4H-SiC [P63mc], Mn on Si's site, 4H polytype, charge -1, spin 2, on the quasi-cubic site of Si, about Cs symmetry, nucleus: Si with 4 C at 1.87 to 1.90 Å, 3.05 Å from the atom with the most spin; DD-PBE0 on HSE06 geometries; spin density integrated over the atom's Voronoi cell 0.005 electrons
monoclinic HfO2, N substitutional on O neighboring the F interstitial (N_O–F_i), charge -1, spin 1/2, on the O site with 3 Hf at a mean 2.08 Å, about C1 symmetry, nucleus: Hf with 7 O at 2.05 to 2.31 Å and 1 F at 2.20 Å, 4.19 Å from the atom with the most spin; DFT-HSE06 (remark: this charge is never the stable one); spin density integrated over the atom's Voronoi cell 0.004 electrons; integrated d spin density inside the atomic PAW sphere 0.004 electrons
β-Si3N4 [P63/m], C on N's site next to C on N's site, charge -1, spin 1/2, on the N site with 3 Si at a mean 1.73 Å and the N site with 3 Si at a mean 1.73 Å, about C3h symmetry, nucleus: Si with 4 N at 1.70 to 1.74 Å, 4.3 Å from the atom with the most spin, mean of 3 alike; DD-PBE0 on HSE06 geometries (remark: this charge is never the stable one); spin density integrated over the atom's Voronoi cell -0.001 electrons
c-Si, substitutional Au neighboring substitutional C (Au_Si–C_Si), charge -1, spin 1, about C3v symmetry, nucleus: Au with 1 C at 2.26 Å and 3 Si at 2.46 to 2.47 Å, part of the defect and with the most spin; DFT-HSE06; spin density integrated over the atom's Voronoi cell 0.379 electrons; s contribution to the site's PAW-sphere spin magnetisation -0.006 electrons; integrated p spin density inside the atomic PAW sphere 0.141 electrons; integrated d spin density inside the atomic PAW sphere 0.119 electrons
α-quartz SiO2 [P3221], interstitial F next to interstitial H, charge +1, spin 1/2, about C1 symmetry, nucleus: Si with 4 O at 1.60 to 1.81 Å and 1 F at 1.63 Å, 1.81 Å from the atom with the most spin; r2SCAN on HSE06 geometries (remark: HSE06, which gave the structure, may spread the hole too far); spin density integrated over the atom's Voronoi cell -0.009 electrons